{"compound": "InGaZnO4 with an amorphous structure", "system": "Ga atom (neighbours O at 1.89, 1.93, 1.99, 2.03, 2.05 and 2.11 Å; nearest metal Ga at 2.86 Å; 4.51 Å from the defect) at an O vacancy (charge +1; the missing O was bonded to 2 Ga and 1 Zn; nearest metals Ga at 1.7 Å, Ga at 1.8 Å, Zn at 2.0 Å, In at 3.7 Å and Zn at 3.8 Å)", "method": "DFT-r2SCAN", "remark": "a learned potential made the glass; this form is never the stable one in HSE06", "atomic s spin population ρ_s in the PAW sphere [electrons]": 0.002, "p-electron spin moment of the atom within its PAW sphere [electrons]": 0.001, "spin-up minus spin-down d occupation in the atom's PAW sphere [electrons]": 0.001}